Q: What does HSE06 on r2SCAN geometries give for an O atom (bonded to 4 In; 3.64 Å from the defect) at an O vacancy (charge +2; the missing O was bonded to 3 In and 1 Ga; nearest metals In at 2.1 Å, Ga at 2.1 Å, In at 2.4 Å, In at 2.7 Å and Ga at 3.1 Å) in amorphous indium gallium oxide with an atomic In:Ga ratio of 2:1 (remark: such values missed their lab check; a learned potential made the glass)?
A: The C_Q (e²qQ/h) of ¹⁷O is 2.94 MHz.

Q: What does DFT (r2SCAN) give for the asymmetric 104° (2 -3 5)/(-1 0 -1) GB in MnP-type NiSi with interstitial C (rank 47 among 147 sites, lowest MLIP energy first, solute density 0.79 nm⁻²) (remark: the solute changed the boundary's structure; may depend on the cell's size)?
A: The minimum C-Si distance is 1.93 Å, the q$_{Bader}$(C solute) is -2.10 e and the carbon solute atomic volume from Voronoi tessellation is 9.4 Å³.

Task: estimate the RPBE on r2SCAN+rVV10 geometries result for one Li atom on a free-standing octahedral (1T) ZrS$_2$ monolayer missing one S atom from the upper face and a nearest S atom from the lower face (remark: the same calculation in r2SCAN+rVV10 missed its lab check; the empty opening is metastable; a site away from the opening is lower).
Answer: binding energy at the global-minimum site with respect to the free atom, positive if bound 2.64 eV and ΔE$_{min}$ (ref. adatom on pristine sheet) 0.18 eV

Q: What does a collision-limit estimate on CCSD(T)//PBE0-D3(BJ) give for the gas-phase reaction YCp2Cl → YCp2 + Cl (remark: not checked against measurements; the program warned about an electronic state)?
A: The log10(k∞,max/s⁻¹) at 200 °C is -42.3, the log10(k∞,max/s⁻¹) at 300 °C is -32.1 and the log10(k∞,max/s⁻¹) at 400 °C is -24.8.

Q: What does ωB97M(2)//PBE0-D3(BJ) give for the gas-phase reaction Zr(OMe)4(NMe3) → Zr(OMe)4 + NMe3 (remark: not checked against measurements)?
A: The BDE at 298 K is 72.2 kJ/mol.

Q: What does DFT (r2SCAN) give for diffusive transport of carbon along the Σ5[001](210) symmetric tilt GB in niobium (bcc) (remark: this method missed its lab check)?
A: The C interstitial migration barrier along [001] is 1.44 eV and the C interstitial migration barrier along [1-20] is 2.04 eV.

Task: estimate the transition-state theory on HSE06-D3(BJ)//r2SCAN+rVV10 with a ωB97M-V cluster correction result for the etch step (*Si)3SiBr + HF(g) → (*Si)3SiF + HBr(g) (HF replacing Br) on Si(111):Br (1 Br per top Si) (simulation box with 1.15 nm² in-plane area) (remark: r2SCAN+rVV10 missed its lab check on barriers; a higher saddle may lie on the way).
Answer: log10(r/s⁻¹) for barrier crossing per vacant site from the gas at 1 Torr and 25 °C -25.3, log10(r/s⁻¹) for barrier crossing per vacant site from the gas at 1 Torr and 250 °C -13.4, log10(r/s⁻¹) for barrier crossing per vacant site from the gas at 1 Torr and 600 °C -6.9 and log10(k/s⁻¹) for barrier crossing from the adsorbed state at 25 °C -19.1

Task: estimate the PBEsol on HSE06 geometries result for Ge$_\text{N}$ in hexagonal GaN (charge +2, spin 3/2, about C3v symmetry, nucleus: Ga with 3 N at 1.90 Å and 1 Ge at 2.39 Å, 2.39 Å from the atom with the most spin, mean of 3 alike) (remark: the isotropic part lacks core polarization).
Answer: A$_{iso}$(⁶⁹Ga) -3.93 MHz and axial hyperfine coupling constant b of ⁶⁹Ga (with A∥ = a + 2b) 16.5 MHz

Q: What does rev-vdW-DF2//r2SCAN+rVV10 give for the etch step (*O)2SnF2 + HF(g) → (*O)SnF3···*OH (HF adding across the Sn-O back bond; once the site has reacted with 1 HF; Sn in place of the reacting Si atom; the site also has a dative bond to *OH) on α-cristobalite SiO2(101) with 4.9 single silanols per nm² (1.63 nm² cell) (remark: r2SCAN+rVV10 missed its lab check on barriers)?
A: The activation energy E$_a$ with respect to the adsorbed reactant state is 0.20 eV, the E$_{TS}$ (relative to separated reactants) is -0.31 eV and the reverse barrier is 0.34 eV.

Q: What does r2SCAN with semicore states give for an O atom (bonded to 1 In, 1 Ga and 1 Zn at 1.79 to 2.08 Å) in non-crystalline In–Ga–Zn oxide with [In]:[Ga]:[Zn] = 2:1:1 (quenched, defect-free, sample ID 5) (remark: such values missed their lab check; a learned potential made the glass)?
A: The C_Q (e²qQ/h) of ¹⁷O is 4.55 MHz.

Task: estimate the transition-state theory on optB88-vdW//r2SCAN+rVV10 result for the reaction Hf(OiPr)4 → Hf(OiPr)3* + OiPr* (Hf(OiPr)4 = tetraisopropoxohafnium) at a full inhibitor layer of acetylacetone (enol) (bound by Hacac → C5H7O2* + ½ H2; 2.7 per nm²) on bare (111) face of copper (1.48 nm² supercell, gas pressure 10 Pa) (remark: not checked against measurements; a product has no bond to the surface, and might desorb; an unconfirmed saddle; includes a rearrangement of the surface; the inhibitors move aside, over an unknown barrier; with estimated vibrations).
Answer: log10 of the reverse rate constant in s⁻¹ at 250 °C 1.2

Q: What does ωB97M-V/SMD//B3LYP-D4 with 12 explicit outer waters give for the aqueous equilibrium C6H5O2⁻ ⇌ C6H4O2²⁻ + H⁺ (ligand, in any protonation state: catecholate) (remark: the method's mean absolute error on like measurements is 1.1 log units)?
A: The pK_a at 25 °C is 13.3 and the ΔG°_rxn(25 °C) is 75.7 kJ/mol.

Q: What does RPBE//r2SCAN+rVV10 give for the reaction Mg(C5H5)2(g) → MgC5H5* + C5H5* (dissociative adsorption; MgC5H5 goes to the As atom and C5H5 to the Ga atom) at two bonded surface atoms (bare Ga and bare As) on clean GaAs(110) (1.35 nm² cell) (remark: not checked against measurements)?
A: The adsorption energy before reaction, E(adsorbed) − E(separated) is 0.31 eV and the ΔE$_{rxn}$ from the separated reactants to the product is 0.60 eV.

Task: estimate the transition-state theory on PBE0-D3(BJ) result for the gas-phase reaction SnH3(tBu) → SnH2 + isobutane (remark: not checked against measurements).
Answer: log10[k∞(200 °C)/s⁻¹] -9.4, log10[k∞(300 °C)/s⁻¹] -5.3 and log10[k∞(400 °C)/s⁻¹] -2.5

Q: What does optB88-vdW//rev-vdW-DF2 give for Mo(PF$_3$)$_4$ on a tetragonal MoSi$_2$(110) surface terminated by both Mo and Si atoms (remark: the same calculation in rev-vdW-DF2 missed its lab check)?
A: The ΔE$_{form}$ (ref. Mo(s), HF(g), PH$_3$(g), H$_2$(g)) is -10.08 eV.

Q: What does hybrid DFT (HSE06) give for wurtzite AlN with Y on 25% of the cation sites (stress-free, one quasi-random Al36Y12N48 cell, single domain) (remark: not checked against measurements)?
A: The piezoelectric tensor component e$_{33}$ is 1.94 C/m2, the piezoelectric tensor component e$_{31}$ is -0.77 C/m2, the piezoelectric tensor component e$_{15}$ is -0.40 C/m2 and the effective piezoelectric stress coefficient e$_{31}$,f of a clamped film is -1.66 C/m2.

Task: estimate the DFT (PBEsol) result for Dy-doped anatase TiO$_2$ with 2 Dy substituting for Ti and 1 oxygen vacancy per 16 formula units (lowest in energy of the arrangements tried, cell shape and volume relaxed, space group P1, parent anatase cell axes with a ≤ b) (remark: not checked against measurements; the anatase cell is probably only metastable).
Answer: unit-cell dimension a 3.801 Å, unit-cell dimension b 3.807 Å, unit cell parameter c 9.917 Å, formula-unit volume 35.87 Å³ and maximum deviation of the cell angles from 90° 0.1 °

Q: What does HSE06 on r2SCAN+rVV10 geometries give for ZrO$_2$:Al (Pca2₁, 6.25% cation-site substitution, 1.56% of O sites vacant for charge balance) ((111) film, in-plane biaxial strain +2%, a single quasi-random Zr$_{30}$Al$_2$O$_{63}$ configuration, best (lowest) unconstrained path found for reversing P in 32 f.u.) (remark: not checked against measurements; the polar phase is strongly distorted)?
A: The activation barrier for ferroelectric switching is 67.0 meV per formula unit.

Q: What does r2SCAN-D4//ωB97X-D3(BJ) give for gaseous Ge(vinyl)2 (name: divinylgermanium) (remark: not checked against measurements)?
A: The vertical ionization energy is 8.15 eV, the AIE is 7.68 eV, the electron affinity (vertical) is 1.05 eV, the adiabatic electron affinity (AEA) is 1.22 eV and the vertical detachment energy (VDE) of the anion is 1.21 eV.

Task: estimate the rev-vdW-DF2//r2SCAN+rVV10 result for Si2Cl6 adsorbed on bare anatase TiO2(101) (coverage 0.86 per nm², intact) (remark: not checked against measurements; at best metastable, as a reacted form is lower in r2SCAN+rVV10).
Answer: binding energy to the surface (negative if bound) -0.65 eV

Q: What does RPBE ΔSCF on r2SCAN+rVV10 geometries give for an F atom (in F4W; bonded to W, and to Mo of the surface; one of 3 alike) of the adsorbed product of the step WF5* → WF4* + F* (earlier: WF6 dissociates at its bond to F) on adsorbate-free Mo (110) facet (at a coverage of 0.89/nm²) (remark: not checked against measurements; the product may have lower forms)?
A: The F 1s binding energy shift relative to F bonded to W in gas-phase WF$_6$ (work function of the adsorbate-free surface added) is -3.88 eV.

Task: estimate the RPBE//rev-vdW-DF2 result for the conversion of adsorbed H$_2$O and adsorbed fluorine into adsorbed HF and adsorbed OH on Rh(111) (remark: not checked against measurements).
Answer: reaction energy at infinite separation of the adsorbed species 0.10 eV

Task: estimate the DFT (r2SCAN) result for Cd$_\text{Si}$ in α-Si$_3$N$_4$ (Wyckoff 6c, CN = 4 (N), d$_{avg}$ = 1.73 Å) (remark: this charge state isn't settled).
Answer: Bader charge of the Cd atom in charge state +1 1.16 e and Bader charge of the Cd atom in charge state -4 1.08 e

Q: What does ωB97M-V//ωB97X-D3(BJ) give for the gas-phase dissociation ZnEt(tBu)⁺ → Zn(tBu) + C2H5⁺ (remark: not checked against measurements)?
A: The D(0 K) is 3.09 eV.

Task: estimate the PBEsol on HSE06 geometries result for Cl on C's site next to a vacancy of Si in 4H-SiC (P63mc) (4H polytype, charge 0, spin 1/2, on the hexagonal site of C and the quasi-cubic site of Si, about C1 symmetry, nucleus: C with 3 Si at 1.79 to 1.80 Å, 3.37 Å from the atom with the most spin).
Answer: ¹³C isotropic hyperfine parameter a$_{iso}$ 32.9 MHz, ¹³C anisotropic hyperfine parameter b (A∥ = a + 2b) 19.2 MHz and integrated spin magnetization in the atom's Voronoi volume 0.216 electrons

Task: estimate the r2SCAN on HSE06 geometries result for C on O's site in hexagonal La2O3 (P-3m1) (charge -1, spin 1/2, on the O site with 6 La at a mean 2.73 Å, about D3d symmetry, nucleus: O with 4 La at 2.35 to 2.43 Å, 5.07 Å from the atom with the most spin, mean of 6 alike).
Answer: ¹⁷O C$_Q$ -0.46 MHz and integrated spin magnetization in the atom's Voronoi volume 0.006 electrons

Task: estimate the DFT (r2SCAN) result for RuAl (CsCl-type) Σ9[1-10](221) STGB with Cl on Al sites (areal solute density 3.75 atoms/nm²).
Answer: minimum Cl-Ru distance 2.35 Å, minimum Cl-Al distance 2.94 Å, q$_{Bader}$(Cl solute) -0.50 e and normal expansion relative to the clean grain boundary 0.19 Å

Q: What does HSE06 on r2SCAN geometries give for an O atom (bonded to 2 In and 1 Ga; to 3 In and 1 Ga without the defect; 2.14 Å from the defect) at interstitial H (charge +1; as a hydroxyl; nearest metals In at 2.6 Å, In at 2.7 Å, In at 2.7 Å, In at 3.0 Å and Ga at 3.0 Å) in amorphous indium gallium oxide with an atomic In:Ga ratio of 1:1 (remark: such values missed their lab check; a learned potential made the glass; includes a lasting rearrangement of the glass)?
A: The C_Q (e²qQ/h) of ¹⁷O is -1.73 MHz.

Q: What does HISS give for a peroxide O-O bond arising from self-trapping of holes (net charge +2) in the amorphous InGaZnO$_4$ network (avg. of sites at the VB top, E$_F$ at the CB bottom, vs. perfect film) (remark: a learned potential made the glass; not checked against measurements, and a related check on crystals missed)?
A: The formation energy in charge state +2 is 4.30 eV.

Q: What does RPBE//rev-vdW-DF2 give for Ni(cyclo[CCHCHCHCH]) adsorbed on Ni-terminated δ-Ni2Si(100) (axes b < a < c) (remark: the same calculation in rev-vdW-DF2 missed its lab check)?
A: The formation energy relative to Ni(s), CH$_4$(g) and H$_2$(g) is 6.63 eV.

Task: estimate the r2SCAN+rVV10 result for a C atom (bonded to H and 2 C, and to Ru of the surface; one of 3 alike) of intact adsorbed benzene on adsorbate-free Ru (0001) facet (at a coverage of 0.99/nm²).
Answer: d(C–H) 1.08 Å, bonded C–C distance 1.44 Å, C(adsorbate)-Ru(surface) bond distance 2.15 Å and height relative to the topmost heavy atom of the surface before adsorption 2.2 Å

Q: What does PBE0-D3(BJ) on r2SCAN+rVV10 geometries give for one N2 molecule in borophosphosilicate glass with three B and two P to 14 Si (modelled as Si28B6P4O75) (at one cell's lowest site, centred 3.06 Å from the nearest atom of the undisturbed glass, closest contact N to O 3.03 Å) (remark: not checked against measurements; the glass is a bond-switching model)?
A: The ΔE$_{sol}$ (free gas → dissolved state, negative if exothermic) is -0.23 eV.